DFT results

We ran PBEsol on the (010) surface plane of NbTaN [P2_1/m] (4.6 Å film) and found that its electronic DOS in a window of about ±0.2 eV centered on the Fermi energy is 0.767 states/eV per atom.
We ran PBEsol on a neutral Rh antisite on the In site in InRh2Nb2Sb [I-42d] (24-atom cell, from the pure elements) (remark: doubtful) and found that its defect formation enthalpy ΔHf is 2.72 eV.
We ran LDA on Al at the Ge position in Ti2Ge [I4/mcm] (1 in 8) (remark: doubtful: it includes the strain energy of another functional's geometry) and found that its ΔE_sub is 1.26 eV.
We ran PBEsol on a neutral Si vacancy (6-fold site) in Nb10Si7 [P-31m] (34-atom cell, Nb-rich) and found that its defect formation enthalpy ΔHf is -0.01 eV.
We ran r2SCAN on a neutral Ta antisite on the Pt site in PtTa [P4/nmm] (32-atom cell, Pt-rich) and found that its defect formation enthalpy ΔHf is 3.66 eV.
We ran r2SCAN on Rh10SiGe5 [Pm] and found that its ΔHf is -0.52 eV atom⁻¹.
We ran r2SCAN on GaAlLi2TeSe3 [P1] and found that its electron effective mass is 0.34 m_0.
We ran r2SCAN on Mo9Ta2 [P-1] and found that its V/N is 16.0 Å3/atom.